compound, system, method, Pt-S distance (new bond in the first product) [Å], Pt-S Mayer bond order (new bond in the first product), Hirshfeld charge on the Pt in the first product [e], H-C distance (new bond in the second product) [Å], H-C Mayer bond order (new bond in the second product)
gas-phase protolysis Pt(CH3)2(cod) + CH3SH → Pt(CH3S)(CH3)(cod) + CH4, "cod: 1,5-cyclooctadiene", ωB97X-D3(BJ), 2.28, 0.94, 0.35, 1.10, 1.00